Computed values

CsNa2TeCl (Cmcm, No. 63)
functional: r2SCAN+rVV10
per-atom electron population of the occupied Cl(3p) states: 5.8
normalized first moment of the occupied Cl 3p projected density of states about the VBM: -2.90 eV

YPdCu (P-6m2, No. 187)
functional: r²SCAN
per-atom electron population of the occupied Y(4d) states: 2.0
barycentre of the filled part of the Y 4d band referenced to the Fermi energy: -2.65 eV
per-atom electron population of the occupied Pd(4d) states: 9.4
barycentre of the filled part of the Pd 4d band referenced to the Fermi energy: -3.37 eV
per-atom electron population of the occupied Cu(3d) states: 9.7
barycentre of the filled part of the Cu 3d band referenced to the Fermi energy: -3.02 eV